Q: What does HSE give for vacant O site in amorphous InGaZnO₄ (3-site average, 1 Ga + 2 Zn around O) (remark: a learned potential made the glass; probably too shallow; leaves out levels buried in the valence band; some of its traps are shallow in r2SCAN, and may ionise in a larger cell)?
A: The occupied KS defect level relative to the CBM, charge state 0 is -1.22 eV.